First-principles data

The reaction GeH3Cl(g) → GeH3* + Cl* (dissociative adsorption) at two bonded surface atoms (bare Si and bare Si) on otherwise H-covered Si(110) (1.25 nm² cell) was studied in r2SCAN+rVV10, where its transition-state interatomic distance of the Ge–Si bond made in the reaction equals 3.19 Å, its transition-state interatomic distance of the Cl–Si bond made in the reaction equals 2.30 Å, its d(Ge–Cl) at the TS (bond cleaved) equals 2.36 Å and its lower bound on the imaginary mode frequency at the first-order saddle point equals 127 1/cm.